First-principles data

compound & case & method & remark & log10 of the uptake rate on Ru(0001) over that on Si3N4 (150 °C) & log10 of the uptake rate on Ru(0001) over that on Si3N4 (250 °C) & log10 of the uptake rate on Ru(0001) over that on Si3N4 (350 °C) \\
\hline
uncovered Ru(0001) vs. NH2/NH-terminated amorphous Si3N4 (4.3 and 4.3 per nm² respectively) & initial uptake of tricarbonyl(2,3-dimethylbutadiene)ruthenium after the inhibitor bis(dimethylamino)dimethylsilane (100 Pa; a layer with a one-molecule gap in each cell wherever it stays), precursor gas at 10 Pa & transition-state theory on optB88-vdW//r2SCAN+rVV10 (no better than guessing on published processes) & r2SCAN+rVV10 missed its lab check on sticking probabilities; first steps on ideal surfaces, not a film's selectivity; one patch of a glass that a learned potential made; the slab has a lower form; this approach missed its lab check on selectivity; uptake on Ru(0001) may be too high & 14.2 & 12.3 & 11.0 \\